Computed values

## alpha-gallium nitride, substitutional Co impurity at the Ga site (CoGa), charge -1, spin 3/2, about C3v symmetry, nucleus: Ga with 4 N at 1.91 to 1.97 Å, 3.17 Å from the atom with the most spin, mean of 3 alike
PBEsol on HSE06 geometries results
⁶⁹Ga quadrupole coupling constant: -12.2 MHz
atomic spin population (Voronoi partitioning): 0.006 electrons